DFT results

r2SCAN gives tetragonal NbCo3Al2 (space group No. 123) a lowest zone-center optical phonon frequency (negative if imaginary) of 139.1 cm-1.
PBEsol gives tetragonal ordered Mg0.25Zn0.75S (space group No. 115) a lowest zone-center optical phonon frequency (negative if imaginary) of 69.92 cm-1, an orientationally averaged electronic relative permittivity ε_r,∞ of 5.542, a static refractive index n(0) averaged over directions of 2.354 and a birefringence Δn (n_e − n_o) of -0.030.
MACE-MPA-0 (machine-learned potential) gives LuAuO2 (space group P63/mmc) a lowest zone-center optical phonon frequency (negative if imaginary) of 35.30 cm-1.
LDA predicts that tetragonal Mg2AuNi (space group No. 123) has a lowest zone-center optical phonon frequency (negative if imaginary) of 87.84 cm-1.
PBEsol gives orthorhombic scandium niobate (space group No. 36) a lowest zone-center optical phonon frequency (negative if imaginary) of 15.97 cm-1.
HSE06 gives monoclinic cadmium orthogermanate (space group No. 12) a lowest zone-center optical phonon frequency (negative if imaginary) of 75.76 cm-1.
optB88-vdW predicts that rhombohedral titanium nitride bromide (space group No. 166) (uniaxial [11-20] strain of -3%, laterally clamped) has a lowest zone-center optical phonon frequency (negative if imaginary) of 81.27 cm-1.
HSE06 predicts that La2NiSn (space group R3m) has a lowest zone-center optical phonon frequency (negative if imaginary) of 80.28 cm-1.
PBEsol gives In2Ga2PSb3 (space group P3m1) (-1.6% uniaxial strain along [0001]) a lowest zone-center optical phonon frequency (negative if imaginary) of 24.15 cm-1.
BLYP predicts that trigonal BaLaPt2Zn2 (space group No. 164) has a lowest zone-center optical phonon frequency (negative if imaginary) of 51.67 cm-1.
rVV10 gives rhombohedral TiSnPtS6 (space group No. 146) (+1.2% biaxial strain parallel to (0001)) (remark: doubtful: the cells may differ in a second way, such as a distortion that only some of them made, so their differences needn't come from the stated change) a lowest zone-center optical phonon frequency (negative if imaginary) of 56.20 cm-1.
r2SCAN predicts that CdHg2ZnS4 (space group Cm) (-0.5% uniaxial strain along [100]) has a lowest zone-center optical phonon frequency (negative if imaginary) of 20.12 cm-1.
PBEsol predicts that monoclinic CaGeS2 (space group No. 6) has a lowest zone-center optical phonon frequency (negative if imaginary) of 79.69 cm-1.
PET-OMAD-S (machine-learned potential) gives trigonal InAl5As4P2 (space group No. 156) a lowest zone-center optical phonon frequency (negative if imaginary) of 39.00 cm-1, an orientation-averaged phonon thermal conductivity at room temperature of 27.05 W/(m·K), an in-plane (⊥ c) lattice thermal conductivity at room temperature of 31.62 W/(m·K), a κ_L along the c axis at room temperature of 17.90 W/(m·K) and a mean phonon thermal conductivity κ_ph at room temperature, excluding phonon-isotope scattering of 27.08 W/(m·K).
PBEsol gives rhombohedral CaNiF6 (space group No. 148) (uniaxial [1-100] strain of +4.5%, laterally clamped) a lowest zone-center optical phonon frequency (negative if imaginary) of 94.71 cm-1, an orientationally averaged electronic relative permittivity ε_r,∞ of 2.849 and a static refractive index n(0) averaged over directions of 1.688.
Experiment gives unstrained SrAl2O4 (P21) a refractive index of 1.663 (at 589 nm, greatest principal value). r2SCAN predicts that monoclinic strontium aluminate (space group No. 5) (-0.75% biaxial strain parallel to (010)) has a lowest zone-center optical phonon frequency (negative if imaginary) of 68.75 cm-1, an orientationally averaged electronic relative permittivity ε_r,∞ of 2.759 and a static refractive index n(0) averaged over directions of 1.661.